Compound, Symmetry, Case, Theory, PBEsol rms displacement of Zn along one axis at 298 K [Å]
Sm2ZnGe2, P4/mbm, element: Zn, "PBEsol, harmonic", 0.139